Computed values

- InGaAlN3 (space group Cm): PET-OMAD-S (machine-learned potential) (remark: without LO-TO splitting) maximum zone-center phonon frequency (no LO-TO splitting) 684 cm⁻¹
- Pt5Au (space group P4/mmm), biaxial ε∥ = +2.4%, (001) plane: r2SCAN mean atomic volume 15.8 Å^3/atom